Formula & Space group & System & Functional & Remark & Result \\
\hline
Al$_2$GeTe & #122 & - & r²SCANh & - & cell volume per atom 27 Å³ per atom \\
HgAl2GeSb4 & I-42m & temperature: 300, grain: 50 & Boltzmann equation in PET-MAD, on a structure that the potential relaxed and DFT didn't & - & average κ$_L$ at 300 K (MLIP, BTE) 4.99 W/(m·K); lattice thermal conductivity (LTC) along the highest-LTC direction, MLFF-based BTE, 300 K 5.26 W/(m·K); min. principal κ$_L$ (300 K, BTE, MLIP) 4.46 W/(m·K); κ$_L$,max/κ$_L$,min at 300 K (MLIP, BTE) 1.18; average lattice thermal conductivity without isotope scattering at 300 K from the Boltzmann transport equation with a machine-learned interatomic potential 5.03 W/(m·K); average phonon broadening relative to mode frequency at 300 K from the BTE with a machine-learning force field 0.76 % \\
SnPrNaSe$_3$ & #5 & (10$\bar{1}$)-oriented surface & r²SCAN+rVV10 & 4f levels left out & IP 4.6 eV \\
InSb$_2$Se$_4$Cl & #12 & - & DFT-HSE06 & - & calculated E$_{gap}$ 1.6 eV \\
Ru$_2$NbTi & #123 & (110)-oriented surface & DFT-PBEsol & - & WF 4.5 eV \\
A15 Ti$_3$Sb & - & - & DFT-r2SCAN & - & B$_0$ 120 GPa \\
Pd$_2$Ba$_4$Ge & #122 & (101)-oriented surface & DFT-r2SCAN & may be polar & surface energy 0.5 J m-2 \\
HfEr$_2$S$_5$ & #12 & (001)-oriented surface & r²SCAN+rVV10 & 4f levels left out & IP 5.3 eV \\
VCuRb$_2$O$_4$ & #31 & - & DFT-HSE06 & - & ΔE$_f$ -1.9 eV/atom \\
RhTl3 & Pnma & - & DFT-r2SCAN & - & ΔE$_f$ 0.0 eV/atom \\
LaBeSi & P63/mmc & (11-24) surface & DFT-r2SCAN & - & WF 3.2 eV \\
IrRhCa & #74 & spin-orbit: if heavy & the bands' velocities (r²SCAN, with PBEsol's spin-orbit correction) & - & plasma frequency (r2SCAN, with any SOC correction) 3.81 eV \\
Sc$_2$SeS$_2$ & #71 & - & G0W0 with spin-orbit coupling & - & calculated E$_{gap}$ 2.5 eV \\
VLiS$_2$ & #194 & - & r²SCAN+rVV10, with PBEsol+U's ε∞ & - & maximum phonon frequency ω$_{max}$ at Γ (with NAC) 463 1/cm \\
Ta8MoGa2Sn & P42/mmc & - & DFT-r2SCAN & - & cell volume per atom 17 Å³ per atom \\
Al$_{15}$HfTb$_4$ & #166 & - & DFT-r2SCAN & - & cell volume per atom 19 Å³ per atom \\